Calculated properties

Calculations on zinc blende GaN with Li on 4.17% of the cation sites and Ta on 4.17% of the cation sites (stress-free, one quasi-random Ga44Li2Ta2N48 cell) with PBEsol (remark: not checked against measurements) yield an a-axis lattice parameter of 4.516 Å. Calculations on a ferroelectric Pca2_1 Hf₀.₅Zr₀.₅O₂(001) film sandwiched between Mo(110) electrodes under short-circuit conditions (8 cation planes thick, ordered alloy, bcc Mo strained to fit the film, abrupt single-domain model, polarization counted from cubic fluorite, with Ta in place of the metal of the electrode's first plane at its top interface, polarized away from the top interface, at the interface that the polarization points toward) with r2SCAN+rVV10 (remark: not checked against measurements; the film reconstructed here) yield an areal density of Zr(film)–Mo(electrode) contacts of 13.9 per nm², a length of the shortest contact between zirconium in the film and molybdenum in the electrode of 2.79 Å and an average Zr(film)–Mo(electrode) contact distance of 3.18 Å. Calculations on a tellurium-for-oxygen substitution in baddeleyite (ZrO₂) (charge -1, spin 1/2, on the O site with 3 Zr at a mean 2.09 Å, about C1 symmetry, nucleus: Zr with 7 O at 2.04 to 2.30 Å, 3.07 Å from the atom with the most spin) with DD-PBE0 on HSE06 geometries yield a Voronoi spin population of the atom of 0.174 electrons. With ωB97M-V/SMD//B3LYP-D4, we obtain for the wet-etch step in which aqueous OH⁻ cleaves the Si-Si bond of SiH₂-SiH₂ in the SiH₂(SiH₂)₄ ring representing amorphous silicon (3 extra explicit H2O, [etchant] = 1 M, associative pathway) (remark: this method missed its lab check; the change with temperature is unreliable) a Gibbs energy of activation at 80 °C taken as the largest increase from the reactants or any preceding minimum of 63.4 kJ mol⁻¹ and a log10(k_Eyring/s⁻¹) per bond at 80 °C with 1 mol/L etchant of 3.5. With r2SCAN+rVV10, we obtain for non-polar orthorhombic (Pbcn) Hf0.5Zr0.5O2 with Sc on 12.5% of the cation sites and Mo on 6.25% of the cation sites (stress-free, one quasi-random Hf13Zr13Sc4Mo2O64 cell) an average AIM (Bader) charge of Sc of 2.14 e, an average AIM (Bader) charge of Hf of 2.73 e, an average AIM (Bader) charge of Zr of 2.70 e, an average AIM (Bader) charge of Mo of 2.88 e and an average AIM (Bader) charge of O of -1.33 e. With G0W0@ωB97X-D3(BJ)//ωB97X-D3(BJ), we obtain for gaseous PI2 (name: phosphorus diiodide) (remark: not checked against measurements) a vertical ionization energy from occupied level 1 (counted from the HOMO, degenerate levels as one) of 8.4 eV, a vertical ionization energy from occupied level 2 (counted from the HOMO, degenerate levels as one) of 9.7 eV, a vertical ionization energy from occupied level 3 (counted from the HOMO, degenerate levels as one) of 9.9 eV, a vertical ionization energy from occupied level 4 (counted from the HOMO, degenerate levels as one) of 10.0 eV, a vertical ionization energy from occupied level 5 (counted from the HOMO, degenerate levels as one) of 10.3 eV and a vertical ionization energy from occupied level 6 (counted from the HOMO, degenerate levels as one) of 11.0 eV. Calculations on a dangling bond on a Ga atom back-bonded to two As and one O, near the interface between Al₂O₃ and In₀.₅Ga₀.₅As(001) terminated by cations (0.5 Å into the In0.5Ga0.5As from interface 2, the lower cation-terminated (001) face of In0.5Ga0.5As against Al2O3, total charge -1, reaction: Ga-H + H in a bond of the channel → bare Ga + H2) with HISS (remark: one path at one site in one model; the bonds that change differ from those named; not checked against measurements) yield an energy of the initial state relative to the neutral dangling bond alone, H2 in the gas and an electron at the conduction edge of In0.5Ga0.5As of -0.09 eV, an energy of the transition state relative to the neutral dangling bond alone, H2 in the gas and an electron at the conduction edge of In0.5Ga0.5As of 1.03 eV and an energy of the final state relative to the neutral dangling bond alone, H2 in the gas and an electron at the conduction edge of In0.5Ga0.5As of 0.29 eV. Calculations on a Cl atom (in AlCl2; bonded to Al) of reacted AlCl3 (split into AlCl2 (on Hf and O) and Cl (on Hf)) on pristine (001) facet of m-HfO₂ (surface coverage 0.95 nm⁻²) with PBEsol ΔSCF on r2SCAN+rVV10 geometries (remark: not checked against measurements; the surface is metastable, as it has a lower form; other products may be lower) yield a chemical shift ΔE_b of the chlorine 2p3/2 binding energy relative to chlorine bonded to aluminum in AlCl₃ vapour of -2.37 eV. With LAK with a full core hole on r2SCAN geometries, we obtain for an O atom (neighbours Zn at 1.98 Å (which has 4 O), In at 2.03 Å (6 O), In at 2.06 Å (5 O)) in amorphous multicomponent oxide with In, Ga and Zn cations in a mole ratio of 5:1:6 (pristine, quenched model 5, 1 eV broadening, energies calibrated against the measured ZnO peak) (remark: such values missed their lab check; a learned potential made the glass) a leading-edge position of the O K-edge XAS at σ_abs = 0.25 Mb of 530.74 eV, a centroid energy of the O K-edge absorption spectrum between 528 and 548 eV of 538.58 eV, an O K-edge NEXAFS peak position (1st of 4) of 533.4 eV, an energy position of oxygen K-edge XANES peak 2 of 4 of 536.5 eV, an O K-edge XANES peak position (peak 3 of 4) of 538.5 eV and an O K-edge XANES peak energy (peak 4 of 4) of 547.5 eV. With optB88-vdW//rev-vdW-DF2, we obtain for the reaction CH4* → CH3* + H* on Co/Si-terminated CoSi(100) precovered with 6.8 CH3 per nm² (1.17 nm² cell) (remark: the same calculation in rev-vdW-DF2 missed its lab check on clean surfaces' barriers) an activation energy from the adsorbed reactant of 1.12 eV, an energy of the activated complex relative to the reactant in the gas phase of 0.87 eV and a coverage-induced shift of the transition-state energy from its clean-surface value, both relative to the gas phase of 0.37 eV. With rev-vdW-DF2//r2SCAN+rVV10, we obtain for the etch step CCl4(g) → CCl3 (on 1 Ir) + Cl (on 1 Ir), where the CCl3 is held only through its Cl, with no bond from its C to the surface (CCl4 breaking its C-Cl bond) on IrO₂(110) at zero adsorbate coverage (lateral cell area of 1.20 nm²) (remark: not checked against measurements; a far lower form of the product probably exists; its electronic state is in doubt) a product energy with respect to the separated reactants of -1.42 eV. With PBEsol, we obtain for a germanium adatom on tungsten (110) (remark: the same calculation in r2SCAN+rVV10 missed its lab check on barriers) a lowest hopping diffusion barrier of 0.659 eV. Calculations on an O atom (bonded to 1 In and 2 Ga; 2.95 Å from the defect) (the higher in shift of 2 such) at an O vacancy holding one H (charge +1; as H on metal; the missing O was bonded to 2 In and 1 Ga; nearest metals Ga at 1.9 Å, In at 2.7 Å, Ga at 3.0 Å, Ga at 3.2 Å and In at 3.2 Å) in amorphous In-Ga oxide (In:Ga = 1:2) with r2SCAN (remark: not checked against measurements; a learned potential made the glass; without the cell's charged background, about 0.2 eV higher per unit of positive charge; with the core hole its sign may differ) yield a ΔE_B(O 1s, initial state) with respect to the pristine-film O average of 0.29 eV and a change in the atom's initial-state O 1s binding energy on introducing the defect of -0.04 eV. With r2SCAN, we obtain for Si on C's site in 3C-SiC (space group F-43m) (net spin 1 μB at charge +1 and 0 μB at charge 0) a mass-weighted lattice relaxation ΔQ between the +1 and 0 charge states of 0.57 amu^½ Å and a max. atomic displacement, +1/0 of 0.04 Å. With r2SCAN, we obtain for an In atom (bonded to 6 O; 2.11 Å from the defect) at an O vacancy (charge +2; the missing O was bonded to 2 In and 1 Ga; nearest metals Ga at 1.7 Å, In at 2.1 Å, In at 2.3 Å, In at 3.2 Å and Ga at 3.3 Å) in amorphous In-Ga-Zn oxide (In:Ga:Zn = 3:1:1) (remark: not checked against measurements; a learned potential made the glass; without the cell's charged background, about 0.2 eV higher per unit of positive charge; with the core hole its sign may differ) a ΔE_B(In 1s, initial state) with respect to the pristine-film In average of 0.66 eV and a change in the atom's initial-state In 1s binding energy on introducing the defect of 0.41 eV. Calculations on a C atom (bonded to 3 H and C) of intact adsorbed (1,5-cyclooctadiene)(ethylcyclopentadienyl)iridium on uncovered (111) face of iridium (surface coverage 0.63 nm⁻²) with r2SCAN on r2SCAN+rVV10 geometries (remark: partly dissociated, with a bond stretched by over 18%; a charge-transfer final state, so the main line may lie higher) yield a C Bader charge (core-hole state, incl. hole charge) of -1.09 e and an extra electrons in the adsorbate's Bader volumes with the core hole relative to the ground state (overestimate of charge transfer) of 0.59. Calculations on SbH₂(NiPr₂) → SbH₂ + NiPr₂ (gas phase) with PBE0-D3(BJ)//ωB97X-D3(BJ) (remark: not checked against measurements) yield a bond dissociation energy (BDE) at 0 K of 1.88 eV. Calculations on gaseous SnBr2I (name: dibromoiodotin) with binary-encounter-Bethe (BEB) theory on G0W0 levels//ωB97X-D3(BJ) (remark: not checked against measurements) yield an electron impact energy at maximum σ_ion of 55 eV. Calculations on Al on Zn's site with added H near the interface of amorphous Al2O3 on ZnO(11-20) (2.3 Å from interface 1 on the ZnO side) with HISS (remark: one site in one model; not checked against measurements) yield a binding energy relative to an isolated H atom (positive if bound) with the Fermi level at the valence band maximum of ZnO of 4.90 eV, a BE w.r.t. free H atom (positive = bound, midgap E_F in ZnO) of 3.18 eV and an energy released on binding a free H atom with the Fermi level at the bottom of the ZnO conduction band of 1.46 eV. With HSE06-D3(BJ)//r2SCAN+rVV10, we obtain for the etch step (*Si)3SiCl + H2O(g) → (*Si)2SiCl(OH) + *SiH (H2O breaking the Si-Si back bond) on chlorine-terminated silicon (111) with one Si-Cl bond per top-layer atom (periodic slab with a lateral area of 1.15 nm²) (remark: r2SCAN+rVV10 missed its lab check on barriers) an activation energy from the adsorbed state of 2.37 eV, a transition-state energy relative to the separated reactants of 2.26 eV, a reverse barrier height of 1.70 eV and an effective activation energy E_a,eff (greatest rise from any state to any later state) of 2.37 eV. Calculations on a C atom (in C11H13Hf; bonded to 3 H and Hf) of reacted HfCp2Me2 (split into C11H13FHf (with F from the slab, with no bond to the surface) and CH3 (on Si)) on β-Si₃N₄(0001) carrying 6.0 F nm⁻² and 6.0 NH nm⁻² (surface coverage 0.67 nm⁻²) with HSE06 ΔSCF on r2SCAN+rVV10 geometries (remark: its lab check passed, but had no case like this; other products may be lower) yield a C 1s binding energy (referenced to the vacuum level of the adsorbate-free surface, calibrated to one measured line) of 288.43 eV. Calculations on atomic Br_ads on the (110) face of Mo (space group Im3̄m, cubic) (step-bound Br with Br–Mo bonds to 2 terrace and 1 step-base atoms, Br–Br spacing 8.1 Å along the step, steps running along [11̄1] between 11.5 Å terraces on non-reconstructed vicinal (5 4 1̄)) with PBEsol yield a Δz above the unrelaxed step-edge atoms of -0.15 Å, a Δx from the unrelaxed step edge (+x towards the lower terrace) of 3.17 Å and a shortest Br-Mo interatomic distance of 2.59 Å. With PBEsol at r2SCAN's lattice, we obtain for interstitial H in α-SnO (space group P4/nmm) (charge +1, C1 but nearly Cs symmetry, local vibrational mode: the highest of 3, mainly a stretch of O-H) (remark: the structure may be metastable in r2SCAN) an ω_harm of 3135 cm^-1. With r2SCAN+rVV10, we obtain for Ca/Ge co-doped rocksalt AlN with 4.17% Ca and 4.17% Ge on the cation sites (0 GPa, Al₄₄Ca₂Ge₂N₄₈ quasirandom supercell, single configuration) (remark: this method missed its lab check) an energy above the wurtzite phase of 351.7 meV per formula unit.